Formula & Space group & Functional & Result \\
\hline
Tl3AsSe3 & R3m & r2SCAN+rVV10 & mean mass of the heavier carrier 0.63 mₑ \\
Cs2NaCoF6 & Fm-3m & r2SCAN+rVV10 & formation energy -2.81 eV/atom \\